{"formula": "(0001)-oriented wurtzite Al0.67Sc0.33N between shorted (111)-oriented iridium electrodes", "case": "8 cation planes thick, ordered alloy with zigzag chains of the rarer cation, fcc Ir strained to fit the film, abrupt single-domain model, polarized from bottom to top, with one N vacancy in the outermost layer at the top interface, one per 55 Å², neutral cell", "xc": "PBEsol with a finer k-mesh on r2SCAN+rVV10 geometries", "remark": "not checked against measurements", "vacancy formation energy (relative to N2 at 0 K, uncorrected) [eV]": 2.00}
{"formula": "FE Hf0.5Zr0.5O2(111) (Pca2_1) between (111)-oriented rhodium plates with no voltage across them", "case": "6 cation planes thick, ordered alloy, fcc Rh strained to fit the film, abrupt single-domain model, polarization counted from cubic fluorite, polarized from bottom to top, with one O vacancy just above cation plane 4 from the bottom (by its place in the cubic fluorite), on a site that is fourfold in the bulk, one per 45 Å², neutral cell", "xc": "r2SCAN+rVV10", "remark": "not checked against measurements", "vacancy formation energy (relative to O2 at 0 K, uncorrected) [eV]": 6.48, "number of electrons that the defect gives the bottom electrode's own atoms (Bader)": 0.05, "number of electrons that the defect gives the top electrode's own atoms (Bader)": 0.12}
{"formula": "short-circuited TiN(111)/Al0.67Sc0.33N(0001)/TiN(111) capacitor with a wurtzite film and Ti-terminated electrodes", "case": "8 cation planes thick, ordered alloy with zigzag chains of the rarer cation, rock-salt TiN strained to fit the film, abrupt single-domain model, polarized from bottom to top, with one N vacancy in the layer of cation plane 5 from the bottom, one per 55 Å², neutral cell", "xc": "PBEsol on r2SCAN+rVV10 geometries", "remark": "not checked against measurements; the electrode is strained by up to 5.6%", "vacancy formation energy (relative to N2 at 0 K, uncorrected) [eV]": 4.34}
{"formula": "a shorted capacitor of polar (Pca21) HfO2 (111) between Ru(0001) electrodes", "case": "6 cation planes thick, hcp Ru strained to fit the film, abrupt single-domain model, polarization counted from cubic fluorite, polarized from bottom to top, with one O vacancy just above cation plane 4 from the bottom (by its place in the cubic fluorite), on a site that is fourfold in the bulk, one per 45 Å², neutral cell", "xc": "PBEsol on r2SCAN+rVV10 geometries", "remark": "not checked against measurements", "vacancy formation energy (relative to O2 at 0 K, uncorrected) [eV]": 6.20}